HSE gives Sn2Ca3O7 in Cmc2_1 a calculated least direct gap of 4.52 eV, a calculated band gap with spin-orbit coupling of 4.50 eV, a density of 5.00 g/cm³ and an energy above competing phases of 22 meV/atom.
r²SCAN gives IrSr4O6 in R-3c a calculated least direct gap of 0.21 eV.
HSE predicts that Ga2InTe3 in C2/m has a calculated least direct gap of 1.63 eV.
HSE predicts that ternary skutterudite Rh2Ge3Se3 in R-3 has a calculated least direct gap of 0.99 eV.